DFT results

With HSE06+SOC, we obtain for a GaN/In₀.₁₂₅Al₀.₆₈₇₅Ga₀.₁₈₇₅N heterostructure (substrate: GaN(0001)) a calculated E_g(GaN) of 3.223 eV.
With HSE06+SOC, we obtain for an In₀.₂₅Al₀.₆₈₇₅Ga₀.₀₆₂₅N/In₀.₁₈₇₅Al₀.₅Ga₀.₃₁₂₅N heterostructure (substrate: GaN(101̄0)) a calculated E_g(In₀.₂₅Al₀.₆₈₇₅Ga₀.₀₆₂₅N) of 3.551 eV and a calculated E_g(In₀.₁₈₇₅Al₀.₅Ga₀.₃₁₂₅N) of 3.407 eV.
Calculations on CaTiO3/LaAl0.75Lu0.25O3 on SrTiO3(001) with a dielectric-dependent hybrid+SOC yield a calculated E_g(CaTiO₃) of 3.834 eV and a calculated E_g(LaAl₀.₇₅Lu₀.₂₅O₃) of 6.045 eV.